DFT results

- Hf2TiSe6 (space group #12): rVV10 mean atomic volume 24.7 Å³ per atom
- Na2In2S3Se (space group #5): PET-MAD-S 1.6 (machine-learned potential) mean atomic volume 27.3 Å³ per atom